Simulation summary

CoNi3Mn2 in P2/m | DFT-PBEsol (remark: not the ground state; without LO-TO splitting) | highest-frequency Γ mode without LO–TO splitting: 298 cm^-1
Pt5InAs in P4/mmm | DFT-PBEsol | average DOS within approximately ±0.2 eV of the Fermi level: 0.171 states/eV per atom
FeNi5 in P-62m | DFT-PBEsol | formation enthalpy: 0.0 eV atom⁻¹
Pd2GeSi in Pmc21, on the lattice of Ni2GeSi | DFT-r2SCAN | ρ(300 K): 8 uOhm cm
B2 TiRu in Pm-3m, ε_[111] = -1.5%, uniaxial | DFT-r2SCAN | average DOS within approximately ±0.2 eV of the Fermi level: 0.225 states/eV per atom | average v_F: 7.512 10⁵ m/s | strain energy per atom: 2.628 meV per atom | axial stress under uniaxial loading (tensile positive): -3.821 GPa
aluminium oxide in P63/mmc, P = 8 GPa | DFT-HSE06 | computed minimum direct band gap: 6.505 eV; vs experiment: Al2O3 (α, R-3c) at ambient pressure: band gap = 8.8 eV (direct)
Zn4SeTe3 in Amm2 | Stillinger-Weber (force field) | Hill shear modulus: 26.14 GPa | E_VRH: 69.23 GPa | ν_VRH: 0.324 | speed of sound (longitudinal, polycrystalline): 4.241 km/s | S-wave velocity of the polycrystalline material: 2.163 km/s | θ_D from elastic constants: 240.9 K
MnFeAl3 in Cmcm | DFT-PBEsol | mean bond length at the Mn site for 8-fold coordination: 2.485 Å